{"compound": "amorphous In-Ga-Zn oxide (In:Ga:Zn = 1:1:4)", "system": "O atom (bonded to 1 Ga and 2 Zn; 3.77 Å from the defect) at interstitial H (charge +1; as a hydroxyl; nearest metals Ga at 2.5 Å, Zn at 2.5 Å, Zn at 2.6 Å, Zn at 2.7 Å and In at 2.8 Å)", "method": "r2SCAN", "remark": "such values missed their lab check; a learned potential made the glass", "¹⁷O QCC (C_Q) [MHz]": 4.39, "EFG tensor asymmetry": 0.59}